DFT results

Within HSE06, the (001) face of SnCdTlKTe4 (I222, no. 23) (12.7 Å film) is found to have an electron affinity of 4.02 eV. Within HISS+SOC, the (100) face of PbB2Se4 (I422, no. 97) (3.7 Å film) is found to have an electron affinity of 4.71 eV. Within r2SCAN, the (110) face of MgBaGe (P2_13, no. 198) (10.2 Å film) is found to have an electron affinity of 2.02 eV. A tellurium dopant on a sulfur site in a sheet of BiInS (1 in 12) was studied in HSE06, where its electron affinity equals 3.22 eV. Within HISS, a 2D form of BiSnSbTe4 (P2/m, no. 10) (1 layer) is found to have an electron affinity of 4.19 eV. Within r2SCAN, the (110) face of VKCl6 (F-43m, no. 216) (17.0 Å film) is found to have an electron affinity of 6.57 eV. A 2D form of ordered HfS1.4Se0.6 was studied in HISS, where its electron affinity equals 4.84 eV. Within PBEsol, the (11-20) face of ZnCaAsH (R-3m, no. 166) (10.2 Å film) is found to have an electron affinity of 3.14 eV. An iodine dopant on an astatine site (2-fold site) in a sheet of LaAt3 (1 in 24) was studied in HSE06, where its electron affinity equals 3.40 eV. The (100) face of Al2InNP2 (Imm2, no. 44) (7.5 Å film) was studied in PBEsol, where its electron affinity equals 4.00 eV. The (10-10) face of silver aluminium selenide (AgAlSe2) (R-3m, no. 166) (6.4 Å film) was studied in WC, where its electron affinity equals 4.63 eV. The (11-20) face of lead metastannate (PbSnO3) (R-3c, no. 167) (11.6 Å film) was studied in r2SCAN, where its electron affinity equals 4.17 eV. Within HSE12s, the (001) face of ordered K0.5Li0.5CuBr2 (I222, no. 23) (12.5 Å film) is found to have an electron affinity of 2.70 eV. The (010) face of ordered Cs0.2Rb0.8F (C2/m, no. 12) (4.0 Å film) was studied in LDA, where its electron affinity equals 0.33 eV. Within AM05, the (110) face of ScYN2 (I4_1/amd, no. 141) (16.6 Å film) is found to have an electron affinity of 2.32 eV. Within r²SCAN+rVV10, a 2D form of silicon monotelluride (SiTe) (C2, no. 5) (1 layer) is found to have an electron affinity of 3.61 eV. Within mTASK, the (110) face of magnesium boron nitride (Mg3BN3) (P4/mmm, no. 123) (10.9 Å film) is found to have an electron affinity of 0.92 eV. Within r²SCAN+D3(BJ)-ATM, the (100) face of TaFr2OCl5 (I4mm, no. 107) (14.2 Å film) is found to have an electron affinity of 3.83 eV. Within r2SCAN, the (10-10) face of AuLiH2 (R-3m, no. 166) (9.1 Å film) is found to have an electron affinity of 3.86 eV. A 2D form of ordered Hf0.5Zr0.5SSe (Pm, no. 6) (2 layers) was studied in HISS (remark: doubtful), where its electron affinity equals 4.93 eV. Neutral antisite palladium on the iron sublattice in a sheet of Pd2FeO6 (36-atom cell) was studied in r2SCAN (remark: doubtful: the cells may differ in a second way, such as a distortion that only some of them made, so their differences needn't come from the stated change), where its electron affinity equals 7.02 eV. Within PBEsol, the (100) face of gadolinium(III) telluride (Gd2Te3) (Pnma, no. 62) (11.9 Å film) is found to have an electron affinity of 5.31 eV. Within TASK, the (100) face of MoMg3N4 (C2/m, no. 12) (9.0 Å film) is found to have an electron affinity of 1.56 eV. Within HSE06, the (100) face of Tl2FrCl3 (I4/mmm, no. 139) (7.0 Å film) is found to have an electron affinity of 2.27 eV.